Calculated properties

Compound	Space group	System	Functional	Remark	Wind effective charge–resistivity product K for current along the hop direction (negative if the atom is pushed with the electrons) [uOhm cm]
Au (gold)	#225	migration of a substitutional W impurity atom into a neighboring V_Au, jump vector (0, 0.5, 0.5) in fractional coordinates, jump length 2.92 Å	RPBE + a wind-force scattering model	the same calculation in r2SCAN missed its lab check; the functionals differ widely; not relaxed in its magnetic state; may depend on the cell's size	-615
Ru	P63/mmc	jump of one solute Sn atom into a neighboring Ru vacancy, 2.7 Å jump with fractional vector 1, 1, 0	r2SCAN + a wind-force scattering model	this method missed its lab check; its sign is often wrong in transition metals	83